Calculated properties

crystal & symmetry & system & experiment & theory & formation energy [eV per atom] \\
\hline
LaZrSbO6 & P312 & no spin & - & r2SCAN & -2.93 \\
Ba2LaCu2CoO7 & Pmmm & - & - & r2SCAN & -2.12 \\
TlBi & P2_1/m & - & - & r2SCAN+rVV10 & 0.00 \\
CaV4O9 & P4/n & - & - & r2SCANh & -2.87 \\
Sc2In4O9 & P-3c1 & - & - & r2SCAN & -2.48 \\
MnI2 & P-3m1 & - & formation enthalpy -238.9 kJ/mol (298 K) & optB86b-vdW & -0.42 \\
KMgSb & P4/nmm & - & - & PBEsol & -0.60 \\
Sn(PO4)(OH) & P-1 & - & - & HSE06 & -1.88 \\